Computed values

crystal	space group	system	method	remark	result
*CH₂CHCHC → *CHCHCHC + *H on CoSi₂(111) (Si-terminated)	-	-	harmonic transition-state theory on rev-vdW-DF2	this method missed its lab check on barriers	log₁₀ of the forward rate constant kf (s⁻¹) at 200 °C 8.6; log₁₀ of the forward rate constant kf (s⁻¹) at 300 °C 9.4; log₁₀ of the forward rate constant kf (s⁻¹) at 400 °C 9.9; log10 of the reverse rate coefficient in s⁻¹ per surface site at 300 °C, for unit coverages of the reacting species 7.8
Co(0001) at zero adsorbate coverage	-	etch step HBr(g) → Br (on 3 Co) + H (on 3 Co) (HBr breaking its H-Br bond), 0.84 nm² cell	rev-vdW-DF2//r2SCAN+rVV10	not checked against measurements	reaction energy relative to the separated reactants -2.14 eV
β-Si₃N₄(0001) surface with 6.0 NH₂ and 6.0 NH groups per nm²	-	C atom (in C2H9N2Si; bonded to 3 H and N; one of 2 alike) of the adsorbed product of the step N-SiH(NMe2)2* + NH3 → N-SiH(NH2)(NMe2)* + HNMe2 (earlier: SiH(NMe2)3 binds at N-H and loses NMe2 as HNMe2), coverage 0.67 per nm²	HSE06 ΔSCF on r2SCAN+rVV10 geometries	its lab check passed, but had no case like this; the product may have lower forms	C 1s binding energy (referenced to the vacuum level of the adsorbate-free surface, calibrated to one measured line) 289.98 eV
low-density non-crystalline InGaZnO₄ (mass density 4.75 g/cm³)	-	O atom (bonded to 1 In and 2 Ga; 3.51 Å from the defect) at an O vacancy holding one H (charge +1; as H on metal; the missing O was bonded to 3 In; nearest metals In at 1.9 Å, In at 2.1 Å, In at 2.1 Å, Zn at 3.2 Å and Zn at 3.4 Å)	HSE06 on r2SCAN geometries	such values missed their lab check; a learned potential made the glass	¹⁷O NMR quadrupolar coupling parameter C_Q 5.45 MHz
gas-phase reaction HCHO → CO + H2	-	-	ωB97M-V//PBE0-D3(BJ)	this method missed its lab check on main-group barriers	transition-state enthalpy relative to reactants at 298 K, one step 342.7 kJ/mol
low quartz (SiO₂)	-	Sn–N defect pair (Sn_Si–N_O), charge -1	r2SCAN meta-GGA	-	QTAIM charge of a single Si atom 3.4 Å away from the defect centre 3.22 e; avg. Bader charge (2 O sites, 3.4 Å from defect center) -1.62 e; QTAIM charge of a single Si atom 3.5 Å away from the defect centre 3.23 e; QTAIM charge of a single O atom 3.7 Å away from the defect centre -1.62 e; QTAIM charge of a single Si atom 3.9 Å away from the defect centre 3.22 e; QTAIM charge of a single Si atom 4.0 Å away from the defect centre 3.22 e
amorphous GaZnO_x (Ga/Zn = 1/2)	-	Zn atom (bonded to 4 O at 2.02 to 2.12 Å), defect-free, quenched sample 1	r2SCAN with semicore states	such values missed their lab check; a learned potential made the glass	⁶⁷Zn C_Q -15.0 MHz
substitutional N on the O site in amorphous In-Zn-O (In:Zn = 1:5)	-	Fermi level at the conduction band minimum, against ½N2 and ½O2	DD-PBE0	a learned potential made the glass; not checked against measurements, and a related check on crystals missed; a single hole may be bound too weakly	formation energy standard deviation among defect sites, charge 0 0.13 eV
the gas-phase dissociative ionization e⁻ + Si(allyl)(OMe)3 → Si(allyl)(OMe)2⁺ (rearranged) + OCH3 + 2 e⁻	-	-	PBE0-D3(BJ)//ωB97X-D3(BJ)	not checked against measurements	thermodynamic threshold (T = 0 K) 10.90 eV
bare Mo(110)	-	reaction Ta(NMe2)5 → Ta(NMe2)4* + NMe2* (Ta(NMe2)5 = pentakis(dimethylamido)tantalum), 1.12 nm² cell	optB88-vdW//r2SCAN+rVV10	r2SCAN+rVV10 missed its lab check on barriers; the saddle covers only part of the step	energy of the transition state with respect to the separated reactants -1.02 eV
cubic zinc-blende Al₀.₇₅Sc₀.₂₅N with Ge substituted on 18.8% of the cation sites and 6.25% of the cation sites left vacant for charge compensation	-	stress-free, one quasi-random Al24Sc12Ge9N48 cell	DFT (PBEsol)	the same calculation in HSE06 missed its lab check	calculated VBM–CBM gap (counting any defect levels) 1.87 eV
diamond-cubic Ge	Fd-3m	P–Ga defect pair (P_Ge–Ga_Ge), at the measured lattice, charge 0, C3v symmetry, local vibrational mode: the highest of 2, 2-fold degenerate	HSE06 hybrid DFT	-	harmonic wavenumber for a supercell of 64 lattice sites with single-k-point sampling 352 cm^-1
wurtzite GaN with 33.3% Lu on the cation sublattice	-	(0001) film at -3% biaxial strain, one quasi-random Ga32Lu16N48 cell	r2SCAN meta-GGA	not checked against measurements	longitudinal wave velocity along the c axis at constant electric displacement 6.06 km s⁻¹
an isolated pair of neutral Cr and Lu atoms	-	lowest electronic state found, spin-unrestricted	scalar-relativistic r2SCAN	-	2M_S at R = 0.7 Å 1; 2M_S at R = 0.8 Å 1; 2M_S at R = 0.9 Å 1; 2M_S at R = 1 Å 1; 2M_S at R = 1.1 Å 1; 2M_S at R = 1.2 Å 1
near-interface V_Si in a SiO₂/Si₀.₇₅Ge₀.₂₅(001) stack (Si₀.₇₅Ge₀.₂₅ strained to Si)	-	2.0 Å into the Si0.75Ge0.25 from interface 2, at a site bonded to 4 Si	HSE06 hybrid DFT	one site in one model; the carrier is trapped on other atoms nearby; this method missed its lab check	A_iso(29Si) of the atom with the highest spin population, q = +1 -246.2 MHz
amorphous oxide with a metal composition of In:Ga:Zn = 2:1:3	-	O atom (bonded to 1 In, 1 Ga and 2 Zn; 3.16 Å from the defect) at an O vacancy holding two H (charge +2; as one H on metal and a hydroxyl; the missing O was bonded to 1 In and 3 Zn; nearest metals Zn at 1.7 Å, Zn at 2.2 Å, Zn at 2.2 Å, In at 2.5 Å and Zn at 3.0 Å)	r2SCAN meta-GGA	not checked against measurements; a learned potential made the glass; without the cell's charged background, about 0.2 eV higher per unit of positive charge; with the core hole its sign may differ	initial-state chemical shift of the O 1s binding energy from its mean in the defect-free film 0.59 eV; initial-state O 1s core-level shift (CLS) from the same atom's binding energy in the pristine structure 0.38 eV